Calculated properties

compound & case & method & remark & change in adsorbate binding energy from the clean surface (positive = weakened, negative = strengthened) [eV] \\
\hline
adsorbed H2 on Ru(0001) with preadsorbed Cl at 6.9 atoms/nm² & 1.02 nm² of surface per periodic cell & r2SCAN+rVV10//rev-vdW-DF2 & the same calculation in rev-vdW-DF2 missed its lab check on clean surfaces; it may split as it lands; it binds differently on the clean surface & 0.64 \\
Mo(CH2CHCH2)Cp(CO)2 adsorbed on Mo(110) precovered with 1.7 CH2CHCH2 per nm² & 1.75 nm² of surface per periodic cell & optB88-vdW//rev-vdW-DF2 & the same calculation in rev-vdW-DF2 missed its lab check on clean surfaces; an adsorbed state may be short-lived; it may split as it lands & 0.35 \\
Rh(CH2CHCH2)3 adsorbed on Rh(111) precovered with 1.9 CH2CHCH2 per nm² & 1.57 nm² cell & r2SCAN+rVV10//rev-vdW-DF2 & the same calculation in rev-vdW-DF2 missed its lab check on clean surfaces; it may split as it lands; the slab's lower magnetic state isn't used; it binds differently on the clean surface & 0.21 \\